DFT results

An aluminum–oxygen divacancy (VAl–VO) in theta-aluminium oxide (C2/m, monoclinic) (charge -2, spin 1/2, on the Al site with 4 O at a mean 1.77 Å and the O site with 3 Al at a mean 1.83 Å, about Cs symmetry, nucleus: O with 4 Al at 1.80 to 2.06 Å, 1.93 Å from the atom with the most spin, mean of 2 alike) was studied in HSE06 hybrid DFT, where its ¹⁷O HFC principal value Aii (lowest in magnitude) equals -31.1 MHz, its ¹⁷O principal hyperfine coupling constant (middle by magnitude) equals -31.2 MHz, its ¹⁷O principal hyperfine coupling constant (largest in magnitude) equals -43.8 MHz and its core correction A1c to the ¹⁷O Fermi-contact hyperfine coupling equals 2.70 MHz.
Interstitial Ti in monoclinic HfO2 (P21/c) (charge +1, spin 1/2, about Ci symmetry, nucleus: O with 1 Ti at 2.02 Å and 3 Hf at 2.15 to 2.17 Å, 2.02 Å from the atom with the most spin, mean of 2 alike) was studied in HSE06 hybrid DFT, where its ¹⁷O HFC principal value Aii (lowest in magnitude) equals 4.72 MHz, its ¹⁷O principal hyperfine coupling constant (middle by magnitude) equals 5.42 MHz, its ¹⁷O principal hyperfine coupling constant (largest in magnitude) equals -6.64 MHz and its core correction A1c to the ¹⁷O Fermi-contact hyperfine coupling equals 1.73 MHz.
Within HSE06 hybrid DFT, Se replacing O (SeO) in alpha-quartz silicon(IV) oxide (P3_221, trigonal) (charge +1, spin 1/2, about C1 symmetry, nucleus: O with 2 Si at 1.58 to 1.62 Å, 3.12 Å from the atom with the most spin) is found to have a ¹⁷O HFC principal value Aii (lowest in magnitude) of 1.93 MHz, a ¹⁷O principal hyperfine coupling constant (middle by magnitude) of 2.07 MHz, a ¹⁷O principal hyperfine coupling constant (largest in magnitude) of -9.97 MHz and a core correction A1c to the ¹⁷O Fermi-contact hyperfine coupling of 3.13 MHz.